crystal & space group & case & theory & remark & result \\
\hline
monoclinic ZrO2 & P21/c & vacancy of Zr, net spin 1 μB at charge -1 and 0 μB at charge -2, in a metastable form at charge -1 & HISS & one charge is never the lowest (negative U); such values missed their lab check & vertical emission energy if radiative (electron capture at charge -1) 1.83 eV; vertical photoionization energy (electron release from charge -2) 5.28 eV \\
ordered Hf0.5Zr0.5O2 & No. 7 & Hf-site Cu (Cu(Hf)), net magnetization 3 μB (q = +2), 4 μB (q = +1), metastable geometry for q = +2 & HISS & the same atoms are lower as another defect; may be a broken-symmetry spin state; one charge is never the lowest (negative U); the spin is unsure; such values missed their lab check & vertical emission energy if radiative (electron capture at charge +2) 4.20 eV \\
GaN & - & Ga-site Pd (Pd(Ga)), net magnetization 2 μB (q = +1), 3 μB (q = 0) & DD-r2SCAN & such values missed their lab check & vertical emission energy if radiative (electron capture at charge +1) 2.49 eV; vertical photoionization energy (electron release from charge 0) 3.46 eV; vertical emission energy if radiative (hole capture at charge 0) 0.24 eV; vertical photoionization energy (hole release from charge +1) 1.20 eV \\
monoclinic HfO2 & P21/c & interstitial N, net spin 0 μB at charge +1 and 1 μB at charge 0, in a metastable form at charge +1 & DD-r2SCAN & a lower electronic state was found; the host also self-traps holes; such values missed their lab check & vertical emission energy if radiative (hole capture at charge 0) 0.51 eV \\
Si & - & As interstitial (As(i)), net magnetization 0 μB (q = +1), 1 μB (q = 0) & HSE & such energies were too low in their lab check & vertical emission energy if radiative (electron capture at charge +1) 0.44 eV; vertical photoionization energy (electron release from charge 0) 1.05 eV; vertical emission energy if radiative (hole capture at charge 0) 0.09 eV; vertical photoionization energy (hole release from charge +1) 0.70 eV \\
β-Ga2O3 & C2/m & Ag on Ga's site, on the Ga site with 6 O neighbours at a mean 2.00 Å, net spin 1 μB at charge +1 and 2 μB at charge 0 & DD-r2SCAN & the host also self-traps holes; such values missed their lab check & vertical emission energy if radiative (hole capture at charge 0) 0.52 eV; vertical photoionization energy (hole release from charge +1) 2.57 eV \\
β-Si3N4 & - & Si-site Sb (Sb(Si)), net magnetization 1 μB (q = 0), 0 μB (q = -1), metastable geometry for q = 0 & HSE & it has rearranged away from the named sites; one charge is never the lowest (negative U); such energies were too low in their lab check & vertical emission energy if radiative (electron capture at charge 0) 3.09 eV; vertical photoionization energy (electron release from charge -1) 4.93 eV; vertical emission energy if radiative (hole capture at charge -1) 0.84 eV; vertical photoionization energy (hole release from charge 0) 2.67 eV \\
α-quartz SiO2 & No. 154 & Si-site Hg (Hg(Si)), net magnetization 1 μB (q = +1), 0 μB (q = 0) & r²SCAN & it has rearranged away from the named sites; the same atoms are lower as another defect; such energies were too low in their lab check & vertical emission energy if radiative (electron capture at charge +1) 5.68 eV; vertical photoionization energy (hole release from charge +1) 0.93 eV \\